Density, by material and method

Pt7Cu (Fm-3m): calculated: r²SCAN 19.95 g/cm³; PBEsol 20.29 g/cm³; PBE 19.49 g/cm³ | experiment: 19.958 g/cm³ (kitagohaite, Ca7Ge type, calculated from X-ray cell)
La3AgGeS7 (P63): calculated: r²SCANh 4.87 g/cm³; HSE06 4.9 g/cm³; r²SCAN 4.87 g/cm³ | experiment: 4.966 g/cm³ (hexagonal, calculated from X-ray cell)
insoluble anhydrite (CaSO4): calculated: HSE06 2.92 g/cm³; r²SCAN 2.97 g/cm³; PBEsol 2.986 g/cm³ | experiment: 3 g/cm³ (anhydrite, from specific gravity); 2.96 g/cm³ (orthorhombic, 298 K); 2.93 g/cm³ (anhydrite, given as specific gravity)
Ca6Si3O11(OH)2 (P-1): calculated: r²SCAN 2.99 g/cm³ | experiment: 2.98 g/cm³ (dellaite); 2.97 g/cm³ (dellaite); 2.94 g/cm³ (dellaite, calculated from X-ray cell, synthetic); 2.966 g/cm³ (dellaite, X-ray density)
LaRhO3 (Pnma): calculated: HSE06 7.79 g/cm³; LDA 8.048 g/cm³; PBE 7.53 g/cm³ | experiment: 7.866 g/cm³ (perovskite, from unit-cell volume)
orthorhombic BaSi2: calculated: HSE06 3.68 g/cm³; r²SCAN 3.63 g/cm³; PBE 3.631 g/cm³ | experiment: 3.54 g/cm³ (orthorhombic BaSi2 type); 3.68 g/cm³ (orthorhombic BaSi2 type)
OsO4 (C2/c): calculated: r²SCAN 5.23 g/cm³; r²SCAN+D3(BJ) 5.585 g/cm³; r²SCAN+rVV10 5.71 g/cm³ | experiment: 4.906 g/cm³ (monoclinic, 295 K); 5.1 g/cm³ (monoclinic, 298 K); 4.91 g/cm³ (295 K)
TmAl2 (Fd-3m): calculated: r²SCAN 6.35 g/cm³; PBE 6.25 g/cm³; PBEsol 6.284 g/cm³ | experiment: 6.286 g/cm³ (X-ray density)
K2PtCl6-type Rb2TeCl6: calculated: PBEsol 3.182 g/cm³; PBE 2.897 g/cm³; r²SCAN 3.1 g/cm³ | experiment: 3.16 g/cm³ (K2PtCl6 type, 298 K, under carbon tetrachloride, pycnometry); 3.15 g/cm³ (K2PtCl6 type, 298 K, pycnometry)
TbFeO3 (Pnma): calculated: r²SCAN 7.74 g/cm³; r²SCAN+U+rVV10 7.76 g/cm³; HSE06 7.73 g/cm³ | experiment: 7.657 g/cm³ (single crystal, X-ray density, X-ray diffraction); 7.66 g/cm³ (orthorhombic perovskite)
Cu2CoSiS4 (I-42m): calculated: PBEsol 4.208 g/cm³; r²SCAN 4.04 g/cm³; PBE 4 g/cm³ | experiment: 3.9764 g/cm³ (tetragonal, calculated from X-ray cell)
SbSBr (Pnma): calculated: HSE06+D3 5.13 g/cm³; r²SCAN+D4 4.76 g/cm³; PBE 4.17 g/cm³ | experiment: 4.94 g/cm³ (298 K, X-ray)